formula, space group, system, method, remark, result, experiment
Rb₅AgI₄, I4/mmm, -, strained cells' stresses (r²SCAN+rVV10), -, AMSET input longitudinal modulus 19 GPa, -
ZrTi₃Ge₂, I4mm, -, r2SCAN, -, volumetric mass density 6.06 g/cm^3; energy relative to competing phases 34 meV/atom; cohesive energy E_c 5.30 eV/atom; N(E_F) 0.55 per eV per atom, -
Gd₄O₄Se₃, Amm2, temperature: 300, "Boltzmann equation in PET-OMat, on a structure that the potential relaxed and DFT didn't", without scattering by spins, "mean LTC at room temperature (phonon Boltzmann equation, machine-learned force field) 4.69 W/(m K); MLIP-BTE lattice thermal conductivity κ_L in the best-conducting direction at room temperature 6.01 W/(m K); lattice contribution to the thermal conductivity at room temperature, minimized over direction (Boltzmann equation, ML interatomic potential) 2.18 W/(m K); κ_L anisotropy (max/min) at room temperature from the phonon BTE with an ML potential 2.76; Tr(κ_L)/3 of the isotope-pure crystal at room temperature from the phonon Boltzmann equation with an ML interatomic potential 4.77 W/(m K); κ_lat (a axis, 300 K, MLIP-BTE) 6.01 W/(m K)", -
ScAsS, P4/nmm, (101) surface, r2SCAN, -, E_surf 0.55 J/m², -
Zr₂Nb₂Rh, I4/mmm, -, PBEsol, -, shear modulus 52 GPa; modulus of elasticity in tension 141 GPa, -
Sc₅SbTe₄, R-3m, -, r²SCAN with the coupling to phonons, -, r2SCAN Sommerfeld coefficient 18.14 mJ/(mol K²), -
Sr₃FeSi₂O₈, Pmc2₁, -, r²SCAN+U, -, mean atomic volume 14.2 Å³ per atom, -
Ca11Cu4In9, Cmmm, -, r2SCAN, -, mean atomic volume 25.5 Å³ per atom, -
La₂NI, P6₃/mmc, -, r2SCAN, -, E_f -1.48 eV/atom, -
strontium diazide (Sr(N₃)₂), Fddd, -, r²SCANh, -, E_f -0.20 eV/atom, formation enthalpy = 8.8 kJ/mol (298 K)
TaSbO₅, Cc, -, r²SCAN+rVV10, -, total magnetic moment per atom 0.00 Bohr magnetons per atom, -
BaSrLaBiO₆, P-1, -, HSE06, -, total magnetic moment per atom 0.00 Bohr magnetons per atom, -